Computed values

Crystal & Theory & Remark & Electron injection barrier [eV] & Hole injection barrier [eV] \\
\hline
monoclinic Y$_2$Si$_2$O$_7$(110) contacted by tetragonal WSi$_2$(001) & r²SCAN+rVV10 with HSE06 band edges & this method failed a lab check: a barrier's change between two metals on one substrate & 1.59 & 5.03 \\
tetragonal Ca$_3$BN$_3$(100) contacted by orthorhombic YSi(010) & r²SCAN+rVV10 with HSE06 band edges & this method failed a lab check: a barrier's change between two metals on one substrate & 0.44 & 0.85 \\
HfSiS–1L-PtTe$_2$ interface & r²SCAN+rVV10 with HSE06 band edges & this method failed a lab check: a barrier's change between two contacts, against spectra & 0.82 & -0.169 \\
loellingite FeAs$_2$(010) contacted by tetragonal NbP(103) & r²SCAN+rVV10 with HSE06 band edges & this method failed a lab check: a barrier's change between two metals on one substrate & 0.38 & 0.94 \\